Simulation summary

At the r²SCAN level, an isolated sheet of Bi2Te2S (remark: doubtful: it includes the strain energy of another functional's geometry) shows a formation energy per atom of -0.32 eV/atom.